First-principles data

1. interstitial O₂ molecule in a-InZnO with In:Zn = 1:1, at a site beside a void where it rests at charge 0 as a triplet O2 molecule, with O bonded to Zn at 2.30 Å, In at 2.46 Å, and O bonded to Zn at 2.47 Å: DFT-r2SCAN (remark: a learned potential made the glass; not checked against measurements, and a related check on crystals missed; one site in one model; includes a lasting rearrangement of the glass) (2-/-) level's depth below the conduction band minimum 0.47 eV
2. H_i in amorphous SnO₂, mean of the samples: DFT-HSE06 (remark: a learned potential made the glass; not checked against measurements; the RPA puts such levels lower in energy; some of its traps are shallow in r2SCAN, and may ionise in a larger cell) trap depth below E_C of the (+1/-1) level, with the energetically preferred site taken for each charge -0.65 eV
3. interstitial H in amorphous In2O3 (in cells of 150 atoms), site mean: DFT-HSE06 (remark: a learned potential made the glass; not checked against measurements; the RPA puts such levels lower in energy; some of its traps are shallow in r2SCAN, and may ionise in a larger cell) (-/+) level's depth below the conduction band minimum -1.33 eV, E_C − ε(+1/-1) after any downhill hop in each charge state -1.37 eV
4. α-germanium monoselenide in Pnma, Sb(Ge): DFT-HSE06 (remark: this method missed its lab check) (-/+) level's depth below the conduction band minimum 0.24 eV
5. amorphous InGaZnO₄ with one O atom replaced by F, on a threefold-coordinated O site with Ga (1.89, 1.89 Å) and In (2.20 Å) neighbors in the pristine host: DFT-HSE06 (remark: a learned potential made the glass; not checked against measurements; one site in one model; one of its charges may have a lower form; includes a lasting rearrangement of the glass) (-/+) level's depth below the conduction band minimum -0.78 eV
6. interstitial H in a non-crystalline In-Al-Zn mixed oxide (In:Al:Zn = 3:1:2 by moles of metal), 154-atom model no. 4: DFT-r2SCAN (remark: a learned potential made the glass; not checked against measurements; the RPA puts such levels lower in energy) charge transition level ε(+1/-1) below the CBM using the lowest-energy site of each charge state (-1 state restricted to the hydride) -1.12 eV, trap depth below E_C of the (+1/-1) level, with the energetically preferred site taken for each charge -0.84 eV
7. interstitial hydrogen in amorphous indium lanthanum oxide (In:La = 5:1), site mean: HSE06 (relaxed in HSE06) (remark: a learned potential made the glass; not checked against measurements; the RPA puts such levels lower in energy) +1/-1 charge-state transition level measured downward from the CBM (non-hydride configurations excluded at -1) -0.95 eV
8. interstitial H in a non-crystalline In-Si-Zn mixed oxide (In:Si:Zn = 3:1:2 by moles of metal), mean of the samples: HISS (remark: a learned potential made the glass; not checked against measurements; some of its traps are shallow in r2SCAN, and may ionise in a larger cell) trap depth below E_C of the (+1/-1) level, with the energetically preferred site taken for each charge -0.14 eV
9. O vacancy in amorphous In–Sn–Zn–O with a cation ratio In:Sn:Zn of 1:1:1, site mean: HSE06 (relaxed in HSE06) (remark: a learned potential made the glass; not checked against measurements; the RPA puts such levels lower in energy; leaves out sites that trap nothing, so probably too deep for the whole film; some of its traps are shallow in r2SCAN, and may ionise in a larger cell) (0/2+) level's depth below the conduction band minimum -0.36 eV, E_C − ε(+2/0) after any downhill hop in each charge state -0.49 eV, E_C − ε(+2/0), both charge states at one site -0.06 eV
10. O vacancy in amorphous In–Sn–Zn–O with a cation ratio In:Sn:Zn of 4:1:1, site mean: HISS (remark: a learned potential made the glass; not checked against measurements; some of its traps are shallow in r2SCAN, and may ionise in a larger cell; leaves out sites that trap nothing; at some sites another trap is over 1 eV lower) (0/2+) level's depth below the conduction band minimum -0.39 eV, E_C − ε(+2/0) after any downhill hop in each charge state -0.57 eV, E_C − ε(+2/0), both charge states at one site 0.01 eV
11. interstitial O in amorphous In-Ga oxide (In:Ga = 1:1), at a site where it rests at charge 0 as a peroxide ion, with O bonded to In at 2.26 Å, In at 2.31 Å, In at 2.41 Å, and O bonded to In at 2.16 Å, In at 2.30 Å: HSE06 (relaxed in HSE06) (remark: a learned potential made the glass; not checked against measurements, and a related check on crystals missed; one site in one model; a lower form of another sort isn't counted) (-/0) level's depth below the conduction band minimum 0.66 eV, (2-/-) level's depth below the conduction band minimum 1.59 eV, (-/0) level relative to the valence band maximum 1.97 eV, (2-/-) level relative to the valence band maximum 1.04 eV
12. missing oxygen atom in amorphous In-Si oxide with an In-to-Si atomic ratio of 14:1, first shell of O site = 4 In, mean, n = 11 sites: DFT-HSE06 (remark: a learned potential made the glass; not checked against measurements; the RPA puts such levels lower in energy; leaves out sites that trap nothing; some of its traps are shallow in r2SCAN, and may ionise in a larger cell) (0/2+) level's depth below the conduction band minimum -0.66 eV, E_C − ε(+2/0) after any downhill hop in each charge state -0.74 eV
13. interstitial hydrogen in amorphous indium silicon oxide (In:Si = 5:1), 155-atom model no. 2: DD-PBE0 (remark: a learned potential made the glass; not checked against measurements) charge transition level ε(+1/-1) below the CBM using the lowest-energy site of each charge state (-1 state restricted to the hydride) -0.61 eV, trap depth below E_C of the (+1/-1) level, with the energetically preferred site taken for each charge -0.17 eV
14. Cl_O in amorphous In-Ga-Zn-O (In:Ga:Zn = 4:2:3), on a threefold-coordinated O site with In neighbors at 2.10, 2.11 and 2.18 Å in the pristine host: HSE06 (relaxed in HSE06) (remark: a learned potential made the glass; not checked against measurements; one site in one model; may include the glass's own relaxation; includes a lasting rearrangement of the glass) (-/+) level's depth below the conduction band minimum -0.88 eV
15. missing oxygen atom in amorphous In-Ta oxide with an In-to-Ta atomic ratio of 5:1, site mean: HSE06 (relaxed in HSE06) (remark: a learned potential made the glass; not checked against measurements; the RPA puts such levels lower in energy; single trapped electrons weren't searched, and may be lower in hybrids; some of its traps are shallow in r2SCAN, and may ionise in a larger cell; at some sites another trap is over 1 eV lower) (0/2+) level's depth below the conduction band minimum -0.33 eV, E_C − ε(+2/0) after any downhill hop in each charge state -0.36 eV
16. O vacancy in amorphous In–Ga–Zn–O with a cation ratio In:Ga:Zn of 1:3:2, site mean: HSE06 (relaxed in HSE06) (remark: a learned potential made the glass; not checked against measurements; the RPA puts such levels lower in energy) (0/2+) level's depth below the conduction band minimum 0.30 eV, E_C − ε(+2/0) after any downhill hop in each charge state 0.15 eV, E_C − ε(+2/0), both charge states at one site 0.42 eV
17. V_O filled by one H in amorphous Ga-Zn-O, Ga:Zn = 2:1, mean over 4 sites with 2 Ga and 2 Zn nearby: DFT-HSE06 (remark: a learned potential made the glass; not checked against measurements; the RPA puts such levels lower in energy; some of its traps are shallow in r2SCAN, and may ionise in a larger cell) E_C − ε(+1/-1) after any downhill hop in each charge state -0.47 eV
18. self-trapped holes (a peroxide at charge +2) in amorphous Ga-Zn oxide (Ga:Zn = 1:1), on atoms within a few Å of an O site at the top of the valence band, originally bonded to Ga at 1.99 Å, Zn at 2.00 Å, Zn at 2.04 Å, Ga at 2.05 Å: DD-PBE0 (remark: a learned potential made the glass; not checked against measurements, and a related check on crystals missed; one site in one model) (0/2+) level's depth below the conduction band minimum 2.59 eV, (0/2+) level relative to the valence band maximum 1.51 eV
19. 2H-MoS2 in P63/mmc, interstitial Co: DFT-HSE06 (remark: a lower state may be missing; less sure for a partly filled d or f shell; this method missed its lab check) (0/+) level's depth below the conduction band minimum 0.28 eV
20. F on O's site in amorphous In-Ga-Zn oxide (In:Ga:Zn = 2:2:1), at an O site originally bonded to In at 2.05 Å, In at 2.13 Å, In at 2.16 Å: DFT-HSE06 (remark: a learned potential made the glass; not checked against measurements; one site in one model; includes a lasting rearrangement of the glass) (-/+) level's depth below the conduction band minimum -0.25 eV
21. interstitial hydrogen in amorphous indium germanium oxide (In:Ge = 5:1), 155-atom model no. 5: DD-PBE0 (remark: a learned potential made the glass; not checked against measurements) charge transition level ε(+1/-1) below the CBM using the lowest-energy site of each charge state (-1 state restricted to the hydride) -0.84 eV, trap depth below E_C of the (+1/-1) level, with the energetically preferred site taken for each charge -0.41 eV
22. rhombohedral LN in R3c, Alᵢ: DFT-HSE06 (remark: a lower state may be missing; the host's gap is unsure; the guest may have taken a host atom's site; this method missed its lab check) (2+/3+) level's depth below the conduction band minimum 0.72 eV, (+/2+) level's depth below the conduction band minimum 0.13 eV
23. interstitial hydrogen in amorphous indium tungsten oxide (In:W = 14:1), site mean: DFT-HSE06 (remark: a learned potential made the glass; not checked against measurements; the RPA puts such levels lower in energy; single trapped electrons weren't searched, and may be lower in hybrids) +1/-1 charge-state transition level measured downward from the CBM (non-hydride configurations excluded at -1) -1.16 eV
24. F on O's site in amorphous Ga-Zn oxide (Ga:Zn = 1:5), at an O site originally bonded to Ga at 1.87 Å, Zn at 2.02 Å, Zn at 2.03 Å, Zn at 2.12 Å: DD-PBE0 (remark: a learned potential made the glass; not checked against measurements; one site in one model; one of its charges may have a lower form; the ion has left its site, so it's more like an interstitial near a neutral vacancy; includes a lasting rearrangement of the glass) (-/+) level's depth below the conduction band minimum -0.19 eV